{"formula": "GaAl3P3As", "sg": "R3m, #160", "xc": "DFT (r2SCAN)", "formation energy [eV per atom]": -0.7}
{"formula": "Mg2Ge4S3Se3", "sg": "Cm", "xc": "DFT-LDA", "remark": "doubtful: it includes the strain energy of another functional's geometry", "formation energy [eV per atom]": -0.6}